DFT results

Calculations on monoclinic Be₂Si₂BiSb₃ [C2] with r2SCAN yield a calculated smallest direct gap of 0.973 eV. With PBEsol+D3(BJ), we obtain for tetragonal K₂Li₂SeTe [P4mm] a calculated smallest direct gap of 2.672 eV. Calculations on cubic TiRuAl₂ [F4̄3m] with vdW-DF3-opt2 yield a calculated smallest direct gap of 0.472 eV. With GW (G0W0 from r²SCAN), we obtain for beta-cristobalite-type GeO2 [I-42d] (+1% biaxial strain in the (001) plane) a calculated smallest direct gap of 7.153 eV. As measured, unstrained GeO2 (rutile, P42/mnm) has a band gap of 4.68 eV.